| compound | space group | system | method | remark | result |
|---|---|---|---|---|---|
| Zn5SSe2Te2 | Imm2 | -2.4% [100] uniaxial strain | r²SCAN | - | average electron effective mass 0.14 m_0 |
| CuPdOSe | Cm | - | LDA | - | V/N 14 Å3/atom |
| Ta5NbN6 | Imm2 | +0.8% (001) biaxial strain | PBE | - | V/N 12 Å3/atom |
| AgCu2Al | F-43m | - | PW91 | - | calculated energy gap 0.0 eV |
| Cu2Al3 | Immm | +0.8% [100] uniaxial strain | EAM (force field) | - | elastic strain energy 0.558 meV/atom; uniaxial tensile stress (negative in compression) 1.701 GPa |
| MoCoSi | F-43m | - | LDA | - | formation energy -0.3 eV per atom |
| Ba2Co2Al | C2 | - | PBE | - | magnetic moment 0.0 Bohr magnetons per atom |
| WMoO6 | P4mm | +0.75% (001) biaxial strain | PBE | - | V/N 15 Å3/atom |
| BaSrZr2O6 | Pmm2 | -3% uniaxial strain along [001] | PBEsol0 | - | calculated lowest direct band-gap energy E_dir 5.705 eV |
| AgP3 | Pm-3m | - | PBE | doubtful | DOS near EF (about ±0.2 eV) 0.504 states/eV per atom; average electron speed at the Fermi level 7.405 10⁵ m/s |
| K2GaBO4 | F-43m | - | GW (G₀W₀@PBE) | - | calculated energy gap 5.7 eV |
| Y2InN3 | Immm | - | PBE | without LO-TO splitting | highest-frequency Γ mode without LO–TO splitting 491 cm⁻¹ |